Calculated properties

DFT (PBEsol) gives Fe4Ga4N (space group I4/mmm, no. 139) (remark: doubtful) a density of states within about 0.4 eV of the Fermi level of 0.924 states/eV per atom.
HISS gives neutral rhodium on the manganese site in Rh3MnCa2 (space group R-3m, no. 166) (36-atom supercell) a density of states within about 0.4 eV of the Fermi level of 0.328 states/eV per atom, a spin polarisation near the Fermi level of 1.65 %, a net spin moment of the cell of 2.94 μB and a largest spin moment on one atom of 4.227 μB.
DFT (LDA) predicts that a selenium-for-tellurium substitution in SnTe2 (space group C2/m, no. 12) (substituted fraction x = 1/16) has a density of states within about 0.4 eV of the Fermi level of 0.513 states/eV per atom.
optB86b-vdW predicts that Sn4Au3Sr2Ge (space group P-4m2, no. 115) has a density of states within about 0.4 eV of the Fermi level of 0.339 states/eV per atom.